Simulation summary

DFT (PBEsol) predicts that an AlHfRe₃Sc(101̄1) slab in P6₃mc, hexagonal has a surface formation energy of 2.80 J m⁻².

r2SCAN+U gives a La₂O₆TiV(010) slab in P2₁/c, monoclinic a surface formation energy of 1.33 J m⁻².

DFT (r2SCAN) gives a Co₂Si₂Y(105) slab in I4/mmm, tetragonal (non-spin-polarized) a surface formation energy of 2.01 J m⁻².

DFT (r2SCAN) gives the (011) surface of LiAg3Ta4O12 in Pm a surface formation energy of 1.14 J m⁻².

r2SCAN+rVV10 gives a wurtzite cadmium(II) selenide(213̄0) slab a surface formation energy of 0.44 J m⁻².

r2SCAN+rVV10 gives an Ac₃CSn(110) slab in Pm3̄m, cubic a surface formation energy of 0.79 J m⁻².

DFT (r2SCAN) gives a LaO₁₂Y₇(011) slab in C2/c, monoclinic a surface formation energy of 1.00 J m⁻².

r2SCAN+rVV10 gives a CaCu₂MgP₂(112̄2) slab in P3̄m1, trigonal a surface formation energy of 1.14 J m⁻².

DFT (r2SCAN) predicts that an Ag₂Co₂SeTe₅(021) slab in Pmmn, orthorhombic has a surface formation energy of 0.34 J m⁻².

DFT (r2SCAN) predicts that a Ba₆O₂₅Sr₄V₆(100) slab in P1, triclinic (remark: perhaps lowered by a distortion) has a surface formation energy of 0.66 J m⁻².

DFT (r2SCAN) predicts that a GaNZr₂(202̄1) slab in P6₃/mmc, hexagonal has a surface formation energy of 1.71 J m⁻².

DFT (r2SCAN) predicts that a BMg₂O₆Ta(001) slab in Pnma, orthorhombic has a surface formation energy of 1.28 J m⁻².